Within harmonic transition-state theory on r²SCAN+rVV10//rev-vdW-DF2, the surface reaction CH<sub>2</sub>C(O)CHC(CH<sub>2</sub>)O_ads → CH<sub>2</sub>C(O)CHC(CH)O_ads + H_ads on Ru(0001) with 3.9 × 10¹⁴ cm⁻² of preadsorbed O (cell cross-section 1.02 nm^2) (remark: the same calculation in rev-vdW-DF2 missed its lab check on clean surfaces' barriers; the layer rearranges into a higher form than its reference, and a lower one may exist) is found to have a log10 of the forward rate constant in s⁻¹ at 200 °C of 0.4, a log10 of the forward rate constant in s⁻¹ at 300 °C of 2.7, a log10 of the forward rate constant in s⁻¹ at 400 °C of 4.3 and a common logarithm of the rate constant of the back reaction in s⁻¹ per site, at 300 °C and unit coverages of 10.6.

Within harmonic transition-state theory on optB88-vdW//rev-vdW-DF2, the elementary step *MoOCl<sub>4</sub> + *Si(CH<sub>3</sub>)<sub>3</sub> → *MoOCl<sub>3</sub> + *SiCl(CH<sub>3</sub>)<sub>3</sub> on the Mo(110) surface (remark: the same calculation in rev-vdW-DF2 missed its lab check on barriers; the barrier may be far too high, as the path may not begin at the reactant's lowest pose; only an estimate, as no saddle converged) is found to have a log10(k<sub>f</sub>/s⁻¹) at 200 °C, per site at unit coverages of -8.5, a log10(k<sub>f</sub>/s⁻¹) at 300 °C, per site at unit coverages of -4.6, a log10(k<sub>f</sub>/s⁻¹) at 400 °C, per site at unit coverages of -1.8 and a common logarithm of the rate constant of the back reaction in s⁻¹ per site, at 300 °C and unit coverages of -2.1.